* the gas-phase ion-pair formation e⁻ + InMe2(CF3) → InMe(CF3)⁺ + CH3⁻ + e⁻: PBE0-D3(BJ)//ωB97X-D3(BJ) (remark: not checked against measurements) 0 K thermochemical threshold energy 9.41 eV
* a single Ir adatom on Ir(111) with W in a quarter of its top layer: r²SCAN+rVV10 (remark: this method missed its lab check on metal adatoms; the program warned about an electronic state; the added element's arrangement is assumed) adsorption energy relative to the free atom (negative = bound) -6.207 eV
* Rh [Fm3̄m, No. 225], chromium at a substitutional site: r²SCAN + defect scattering theory (remark: it's magnetic in only some functionals) residual resistivity per atomic percent in the dilute limit 1.46 μΩ cm per at.%
* MoCl₅ on H-terminated Si₀.₅Ge₀.₅(100)-(2×1), with one H per dimer atom, molecular adsorbate, areal density 0.82 nm⁻²: ωB97M-V//r²SCAN+rVV10 (remark: not checked against measurements; one random arrangement of the alloy; a bond of the surface opens) adsorption energy (negative if bound) -1.21 eV
* breakdown of Rh(C₂H₅)Cl₂ already adsorbed on Al/Rh-terminated RhAl(110) into RhCl₂* and C₂H₅*: optB88-vdW//rev-vdW-DF2 (remark: this method puts whole depositions too far uphill) reaction energy with each species adsorbed separately -0.07 eV
* clean (0001)-oriented α-Al₂O₃ surface, Ga atom (in CH3Ga; bonded to C, and to 3 O of the surface) of reacted GaMe3 (split into CH3Ga (on O) and 2 × CH3 (on Al)), surface concentration Γ = 0.73 nm⁻²: PBEsol ΔSCF on r²SCAN+rVV10 geometries (remark: not checked against measurements; other products may be lower) Ga 2p3/2 binding energy minus that of Ga bonded to 3 C in gaseous trimethylgallium -0.31 eV
* parallel bilayer of MgCl2 on H-MoTe2 sliding from AbA BcA to AbA CaB stacking, site letters run upward, cations lowercase and anions uppercase, layers constrained to equal in-plane lattice constants: DFT-LDA (remark: not checked against measurements) lattice constant 3.495 Å, change in the electrostatic potential jump, upper minus lower vacuum -3.0 mV, switchable 2D sheet polarization (half the size of the change in dipole per area normal to the plane) 0.013 pC/m, sliding barrier (out of AbA BcA stacking) 14.68 meV per unit cell, sliding barrier per area (out of AbA BcA stacking) 1.388 meV/Å², interlayer slip barrier from AbA CaB stacking 4.12 meV per unit cell
* amorphous HfO₂ with 6.7 OH per 100 Å² of surface, reaction triazole → C2H2N3* + H* (by N-H scission; triazole = 1,2,4-triazole), slab cell with a surface area of 1.19 nm²: r²SCAN+rVV10 (remark: this method missed its lab check on barriers; one patch of a glass that a learned potential made) surface reaction barrier starting from the adsorbed state 0.42 eV, E_TS relative to the separated reactants -1.09 eV
* gas-phase dissociative ionization e⁻ + TeMe(NHMe) → Te(NHMe) + CH3⁺ + 2 e⁻: r²SCAN-D4//ωB97X-D3(BJ) (remark: not checked against measurements) 0 K thermochemical threshold energy 12.04 eV
* low-density a-InGaZnO₄ (ρ = 5.53 g/cm³), O atom (bonded to 3 In; 3.23 Å from the defect) at an O vacancy holding one H (charge +1; as H on metal; the missing O was bonded to 2 In and 1 Ga; nearest metals Ga at 2.0 Å, In at 2.1 Å, In at 2.7 Å, Ga at 3.0 Å and Zn at 3.3 Å): r2SCAN meta-GGA (remark: such values missed their lab check; a learned potential made the glass) C_Q(¹⁷O) 3.04 MHz, electric field gradient asymmetry parameter 0.54
* the gas-phase dissociative ionization e⁻ + CH2FCN → CH2CN + F⁺ + 2 e⁻, parent molecule: fluoroacetonitrile: PBE0-D3(BJ)//ωB97X-D3(BJ) 0 K thermochemical threshold energy 21.47 eV
* Al₂Ca [Fd3̄m, No. 227], site-exchange disorder, LRO parameter 0.01, ordered = 1, random = 0: r²SCAN on PBEsol geometries (remark: the lattice partly rebuilt itself on relaxing; a cell changed shape, which a film might not allow) density of states at the Fermi level 0.43 states/(eV atom), excess energy per atom over the defect-free crystal 0.220 eV atom⁻¹